First-principles data

| Crystal | Symmetry | Case | Theory | Remark | Result |
|---|---|---|---|---|---|
| ScAgTe2O8 | Cmmm | - | MACE-MPA-0 (machine-learned potential) | without LO-TO splitting | highest zone-center phonon frequency 614 cm⁻¹ |
| LaAu2Zn2 | I4/mmm | In-for-Zn substitution, substitution level 1/10 | HSE12s | - | density of states within about 0.4 eV of the Fermi level 0.471 states/eV per atom |
| Y2AlFeI2 | Cm | - | HSE06+D3(BJ) | - | calculated band gap 0.00 eV |
| MgSc3N | P1 | - | PBEsol | - | density of states within about 0.4 eV of the Fermi level 0.975 states/eV per atom |
| Ca2MnBr6 | P-31m | - | r2SCAN | - | largest spin moment on one atom 4.623 μB |
| LaScAu4In2 | R-3m | Ag-for-Au substitution (14-fold site), substitution level 1/16 | HSE06 | - | substitution energy 0.50 eV |
| Ba2Au | I4/mmm | La-for-Ba substitution, substitution level 1/18 | r2SCAN | - | density of states within about 0.4 eV of the Fermi level 0.884 states/eV per atom |
| Cd4ZnS4Te | R3m | - | PET-OMAD-S+D3(BJ) (machine-learned potential) | - | formation energy -0.57 eV per atom |
| UPS | P4/nmm | neutral P vacancy, 24-atom cell, from the pure elements | PBEsol | - | formation energy 1.88 eV |
| Mn3Zn2Ga2 | C2/m | neutral interstitial He, calculated in a cell of 28 atoms | PBEsol | doubtful: the result may have an error that comes from the set-up or the analysis | largest spin moment on one atom 2.985 μB |
| FeF3 | I41/amd | Mn substituting for Fe, 1 in 8 | PBEsol | - | net spin moment of the cell 1 μB; largest spin moment on one atom 3.957 μB |
| Rb4KI5 | Immm | neutral K-on-Rb antisite (site 2 of 2), 30-atom cell, from the pure elements | r2SCAN | - | formation energy 0.06 eV |
| HfSc2Pt2Ag3 | Amm2 | - | r2SCAN+rVV10 | doubtful: it includes the strain energy of another functional's geometry | formation energy -0.69 eV per atom |
| IrGe4 | P3121 | Mn-for-Ge substitution (site 1 of 3), substitution level 1/24 | PBEsol | - | density of states within about 0.4 eV of the Fermi level 0.303 states/eV per atom; spin polarisation near the Fermi level 2.67 %; net spin moment of the cell 3.487 μB; largest spin moment on one atom 3.501 μB |
| PtTiNb2S8 | P3m1 | neutral interstitial O, vs. pure elements, 36 atoms/cell | r2SCAN+D3(BJ) | - | formation energy -0.31 eV |
| BaYIn2 | P4/mmm | (110) surface, 11.0 Å film | r2SCAN | - | mean distance to the nearest neighbour 3.262 Å; distance between the film's outermost nuclei 9.315 Å; shortest distance between two atoms 3.021 Å |
| Pt5PdGe2Si | Amm2 | (010)-oriented surface, 22.8 Å thick | HSE12s | doubtful: it includes the strain energy of another functional's geometry | surface energy 1.48 J/m² |
| CrRh8 | I4/mmm | (100) surface, 8.0 Å film | HISS | - | density of states within about 0.2 eV of the Fermi level 0.663 states/eV per atom |
| Ti2PdNiSi4 | Pm | - | PBEsol+DMFT | - | largest lasting moment of a d shell in the paramagnet 0.111 μB; largest instantaneous moment of a d shell 1.645 μB |
| Nb4Co4Si3Ge | P-43m | - | MACE-MPA-0 (machine-learned potential) | - | formation energy -0.48 eV per atom |
| TiNi12Sb3 | P4/mmm | Au-for-Ni substitution (site 2 of 5), x_Au = 8.33% | r2SCAN | - | lattice constant a 3.792 Å; lattice constant c 14.32 Å; mean distance from the doped site to its 12 nearest neighbours 2.708 Å; change in volume per atom 4.778 % |
| Zr4VCN4 | I4mm | (110)-oriented surface, 6.8 Å thick | PBEsol | - | density of states within about 0.2 eV of the Fermi level 0.428 states/eV per atom; spin polarisation near the Fermi level 9.05 %; largest spin moment on one atom 0.960 μB |
| Ca2Pd6Ga | C2/m | (001) surface, 5.9 Å film | LDA | doubtful | work function 5.26 eV |
| Zr3Pd4P4 | Immm | neutral Pd antisite on the Zr site (14-fold site), vs. pure elements, 33 atoms/cell | PET-OMat-S (machine-learned potential) | - | formation energy 2.71 eV |
| Ba6IrPt2 | R-3 | La substituting for Ba, 1 in 24 | r2SCAN | - | substitution energy -0.51 eV |
| Ta2Ti3C5 | Immm | (010)-oriented surface, 6.5 Å thick | PBEsol | - | work function 3.86 eV |
| ZrInAl2 | I-4m2 | - | HSE06 | - | density of states within about 0.2 eV of the Fermi level 0.256 states/eV per atom; mean Fermi velocity 8.060 10⁵ m/s |
| RbKMn2Cl6 | Cmmm | - | WC | - | largest spin moment on one atom 4.357 μB |
| TaGe2 | P3212 | neutral Ta vacancy, calculated in a cell of 27 atoms | r2SCAN+rVV10 | - | density of states within about 0.4 eV of the Fermi level 0.314 states/eV per atom |
| Au5Ag2 | C2/c | (110)-oriented surface, 9.3 Å thick | BLYP | doubtful: it includes the strain energy of another functional's geometry | surface energy 0.69 J/m² |
| Ta2WS5Se | Cm | - | r2SCAN-L | - | density of states within about 0.2 eV of the Fermi level 0.571 states/eV per atom |
| Zr2MoRh | Fm-3m | (110) surface, 9.2 Å film | PBEsol | - | work function 4.25 eV |